Simulation summary

Crystal & Space group & System & measured & Method & Remark & Result \\
\hline
ZnBeIn$_4$S$_8$ & F$\bar{4}$3m & - & - & r2SCAN & - & heat of formation -0.81 eV/atom \\
Au$_2$In$_4$Bi & R$\bar{3}$m & start: r²SCAN & - & G0W0@r2SCAN & - & τ$_e$ at 2 eV (G₀W₀) 12.8 fs; G₀W₀ IMFP for 2 eV electrons 12.4 nm; G0W0 hole lifetime at 2 eV 7.6 fs; G0W0 hole inelastic mean free path at 2 eV 6.0 nm; G₀W₀ IMFP for 5 eV electrons 2.9 nm \\
Pb$_2$ScSbO$_6$ & R3 & gap: HSE06, wavelength: 197, period: 102, width: 31, height: 153 & - & r2SCAN with the gap of HSE06, with independent particles & - & film RI at 197 nm 2.20; optical constant k of the film at 197 nm 1.25 \\
AgBiS$_2$ & Pnma & - & - & r2SCAN & - & shear modulus G 11 GPa; Young's modulus (Y) 31 GPa \\
chalcopyrite BeSnAs$_2$ & - & (114) surface & - & r2SCAN & may be polar & surface formation energy 0.92 J m⁻² \\
GaAl$_3$As$_4$ & I$\bar{4}$2m & - & Ga0.25Al0.75As (alloy, F-43m): smallest direct gap 2.42 eV (300 K, Schottky barrier photoresponse), band gap 2.0 eV (300 K, indirect, Schottky barrier photoresponse) & HSE06 & - & computed E$_g$ (direct) 2.10 eV; computed E$_g$^SOC 1.99 eV; calculated density 4.08 g/cc; decomposition energy ΔE$_d$ (compound minus competing phases) 3 meV per atom \\
CuMgVO$_4$(OH) & P2$_1$2$_1$2$_1$ & element: Mg & - & harmonic phonons (r2SCAN, with PBEsol+U's Born charges) & - & 1D u$_{rms}$(Mg) at 0 K (r2SCAN) 0.0584 angstrom; 1D u$_{rms}$(Mg) at 298 K (r2SCAN) 0.100 angstrom \\
HgIn$_2$Te$_4$ & I$\bar{4}$ & temperature: 300 & - & Boltzmann equation in PET-MAD, on a structure that the potential relaxed and DFT didn't & - & proportion of lattice thermal conductivity due to interband phonon tunnelling at room temperature (Boltzmann transport, machine-learned interatomic potential) 2.35 %; four-phonon scattering fraction for heat-carrying phonons at room temperature (BTE, MLIP) 16.8 %; MLIP-BTE mean free path Λ$_{50}$ at 50% thermal conductivity accumulation at room temperature 57.8 nm; aa component of the lattice thermal conductivity tensor at room temperature (phonon Boltzmann equation, ML interatomic potential) 1.66 W/m·K; BTE-calculated LTC along the b axis at room temperature using a machine-learning force field (MLFF) 1.66 W/m·K; κ$_L$,c(300 K) from MLIP + phonon BTE 1.62 W/m·K \\